DFT results

Calculations on the Sr0.5Ca0.5SnO3–KTaO3 heterointerface on a (001) Sr0.5Ca0.5SnO3 substrate with a dielectric-dependent hybrid + SOC yield a valence band offset Ev(first layer) − Ev(second layer) of -0.514 eV, a theoretical band gap Eg of the first layer of 4.62 eV and a theoretical band gap Eg of the second layer of 3.75 eV.
With r²SCAN+rVV10 with HSE06 band edges, we obtain for a film of Ag (111) (Fm-3m) on ZrO2 (210) (Pca2_1) (remark: this method failed a lab check: a barrier's change between two metals on one substrate) an n-type Schottky barrier height of 1.96 eV and a p-type Schottky barrier height of 3.54 eV.
With r²SCAN+rVV10 with HSE06 band edges, we obtain for a film of Sn (110) (I4_1/amd) on CuGaS2 (110) (I-42d) (remark: this method failed a lab check: a barrier's change between two metals on one substrate) an n-type Schottky barrier height of 1.19 eV and a p-type Schottky barrier height of 0.994 eV.
With r²SCAN+rVV10, we obtain for the TiGe2 (010) (Fddd)/Ru (10-11) (P6_3/mmc) interface a separation work of 4.22 J/m², a shortest film–substrate distance of 2.36 Å and a work function difference (film minus the substrate) of -0.489 eV.
Calculations on Co on top of SiGe (110) with r²SCAN with HSE06 band edges yield an n-type Schottky barrier height of 0.808 eV and a p-type Schottky barrier height of 0.227 eV.
Calculations on the MgV2O6 (201) (C2/m)/HfO2 (111) (Fm-3m) interface with r²SCAN+rVV10 yield a separation work of 1.04 J/m², a shortest film–substrate distance of 1.97 Å and an interfacial dipole energy of 0.775 eV.
Calculations on the Mo5Si3 (110) (I4/mcm)/BaF2 (110) (Fm-3m) interface with r²SCAN+rVV10 (remark: this method failed a lab check: work of separation) yield a separation work of 0.721 J/m².
Calculations on Pnma PrScO3(001) on Fd-3m Si(100), fit 3 with r²SCAN+rVV10 with HSE06 band edges (remark: 4f levels left out) yield a valence band offset Ev(film) − Ev(substrate) of -3.67 eV and a conduction band offset Ec(film) − Ec(substrate) of 1.28 eV.